DFT results

Calculations on a wurtzite-type AlN(0001) capacitor with O-terminated RuO2(101) electrodes at zero bias (8 cation planes thick, rutile RuO2 strained to fit the film, single domain, polarized from bottom to top, with one N vacancy in the outermost layer at the bottom interface, one per 50 Å², neutral cell) with PBEsol on r2SCAN+rVV10 geometries (remark: not checked against measurements; an electrode reconstructed; the defect may be spread over several sites) yield an uncorrected vacancy formation energy referenced to N2 at 0 K of -1.39 eV.

Calculations on (0001)-oriented wurtzite Al0.67Sc0.33N between shorted (111)-oriented iridium electrodes (8 cation planes thick, ordered alloy with zigzag chains of the rarer cation, fcc Ir strained to fit the film, abrupt single-domain model, polarized from bottom to top, with one N vacancy in the outermost layer at the top interface, one per 55 Å², neutral cell) with r2SCAN+rVV10 (remark: not checked against measurements) yield an uncorrected vacancy formation energy referenced to N2 at 0 K of 2.38 eV, a ΔN_e (Bader, defect to bottom electrode's own atoms) of 0.06 and a defect-induced change in total Bader electron population of the top electrode's host atoms of 1.41.